amorphous In-Ga-Zn-O (In:Ga:Zn = 3:1:2), O atom (bonded to 1 In, 1 Ga and 2 Zn; 2.72 Å from the defect) at an O vacancy holding one H (charge -1; as H on metal; the missing O was bonded to 1 In and 3 Zn; nearest metals Zn at 1.7 Å, Zn at 1.9 Å, In at 2.0 Å, Zn at 2.1 Å and Zn at 3.3 Å) by r²SCAN (remark: such values missed their lab check; a learned potential made the glass; it may ionize in a larger cell; metals trap two of the electrons, and in HSE06 such forms are almost never as stable as charge +1) → electric quadrupole coupling constant C_Q of the O-17 nucleus 2.33 MHz, η_Q 0.27
polar orthorhombic (Pca21) HfO2 with Y on 6.25% of the cation sites and Ta on 6.25% of the cation sites, (001) film at -2% biaxial strain, one quasi-random Hf28Y2Ta2O64 cell, lowest unconstrained path found for polarization reversal in 32 formula units by GGA-PBEsol (remark: not checked against measurements; the path passes a structure below both polar states) → activation barrier for ferroelectric switching 30.9 meV per formula unit